{"compound": "monoclinic Sc₂AlN₃", "space_group": "C2/m", "method": "r2SCAN", "orientationally averaged effective hole mass (harmonic average) [m_e]": 0.414}
{"compound": "orthorhombic SiSe₂", "space_group": "Fdd2", "method": "LAK", "orientationally averaged effective hole mass (harmonic average) [m_e]": 2.071}
{"compound": "rhombohedral Sc₂YInO₆", "space_group": "R3", "method": "PBE", "remark": "doubtful", "orientationally averaged effective hole mass (harmonic average) [m_e]": 1.768}
{"compound": "Ga4SeS3", "space_group": "Cm", "system": "sheet, 1 layer", "method": "PBE+D3(BJ)", "remark": "doubtful", "orientationally averaged effective hole mass (harmonic average) [m_e]": 3.108}
{"compound": "triclinic SnSiGeO₆", "space_group": "P1", "method": "vdW-DF", "remark": "doubtful", "orientationally averaged effective hole mass (harmonic average) [m_e]": 4.081}
{"compound": "monoclinic Mg₂SnGeO₄", "space_group": "Pm", "method": "PBE", "orientationally averaged effective hole mass (harmonic average) [m_e]": 1.153, "maximum zone-centre phonon frequency ω_max of the modelled cell [1/cm]": 603.5}
{"compound": "tetragonal LaScTaNbO₈", "space_group": "I4̄", "method": "r2SCAN", "orientationally averaged effective hole mass (harmonic average) [m_e]": 1.762}
{"compound": "K3RbNa4Te4", "space_group": "P-43m", "method": "PBE+D3(BJ)", "remark": "doubtful", "orientationally averaged effective hole mass (harmonic average) [m_e]": 8.657}
{"compound": "monoclinic Bi₃SbS₃Te₃", "space_group": "Pm", "method": "PBE+D3(BJ)", "remark": "doubtful", "orientationally averaged effective hole mass (harmonic average) [m_e]": 0.172}
{"compound": "rhombohedral CeZrO₂S₂", "space_group": "R3m", "system": "nanosheet, 1 layer", "method": "PBE", "remark": "doubtful", "orientationally averaged effective hole mass (harmonic average) [m_e]": 0.692}
{"compound": "hexagonal Cs₆CuAgO₂", "space_group": "P6̄m2", "method": "LDA", "remark": "doubtful", "orientationally averaged effective hole mass (harmonic average) [m_e]": 6.794}
{"compound": "hexagonal BaSr₂Cl₆", "space_group": "P6̄", "method": "PBEsol", "remark": "doubtful", "orientationally averaged effective hole mass (harmonic average) [m_e]": 1.249}
{"compound": "orthorhombic Sr₃Zr₂SnO₉", "space_group": "Cmmm", "method": "PBE", "remark": "doubtful", "orientationally averaged effective hole mass (harmonic average) [m_e]": 1.236}
{"compound": "monoclinic Sb₄S₃Se₃", "space_group": "P2/m", "system": "nanosheet, 2 layers", "method": "LDA", "orientationally averaged effective hole mass (harmonic average) [m_e]": 0.347}
{"compound": "Pt₂SeSTe₂", "system": "nanosheet", "method": "PBEsol", "remark": "doubtful", "orientationally averaged effective hole mass (harmonic average) [m_e]": 1.250}
{"compound": "rhombohedral MgZnSi₂O₆", "space_group": "R3", "method": "PBE", "remark": "doubtful", "orientationally averaged effective hole mass (harmonic average) [m_e]": 2.490}